Computed values

InTi4N3 (10-10) in P63/mmc by r2SCAN -> workfunction 3.4 eV
Mg3Pt5B (021) in Pmc21 by r2SCAN -> surface energy σ 1.6 J m-2
CdBe3Se4 in Pna21, substitutional As impurity at the Se site (As_{Se}) by the study of a defect (r²SCAN+rVV10, against HSE06's band edges, with one trapped carrier's self-interaction removed) -> mid-gap defect formation energy in the most favourable chemical-potential limit 0.26 eV
Hf2O(PO4)2 in Cmce by r2SCAN -> ρ_calc 5.50 g/cm3, cohesive energy E_c 6.58 eV per atom
Sr19In2Sn19O40 in P1 by HSE06+D3 -> calculated electronic band gap E_g with SOC included 1.34 eV, ρ_calc 5.26 g/cm3, ΔE vs. competing phases 187 meV/atom
CsAgZn12Al2 in Amm2 by r²SCAN+rVV10 -> average volume per atom 18 Å3/atom
Cu4Si (110) in P213, slab: large by the study of adsorption in BEEF-vdW (on RPBE's structures) -> BEEF-vdW error estimate for E_ads(Cl) 0.12 eV, standard deviation σ_BEEF of the binding energy of adsorbed OH 0.17 eV, BEEF-vdW ensemble uncertainty in the adsorption energy difference between Cl and OH 0.13 eV
Ni4ZnGa3Pb in P4/nmm by PBEsol -> magnetic moment 0.0 μB per atom